Computed values

Bi2Sr4O (space group I4mm, no. 107) was studied in HSE06 with spin–orbit coupling, where its Seebeck coefficient α at 600 K without doping equals -53 uV/K and its Seebeck coefficient α at 900 K without doping equals -33 uV/K. CdHg3Te4 (space group Pmn2_1, no. 31) was studied in r2SCAN with spin–orbit coupling (remark: The undoped crystal's own electrons and holes change the coefficient by 10 μV/K or more up to 10¹⁹ per cm³ at 300 K, up to 10¹⁹ at 600 K and up to 10²⁰ at 900 K, and the second set's often at heavier doping and lower temperature too. Those values, of which some even have their sign reversed, hang on the gap, and on giving electrons and holes the same relaxation time. r2SCAN can close a real gap), where its Seebeck tensor component Scc at 300 K without doping equals -98 uV/K, its Seebeck tensor component Scc at 600 K without doping equals -87 uV/K and its Seebeck tensor component Scc at 900 K without doping equals -81 uV/K.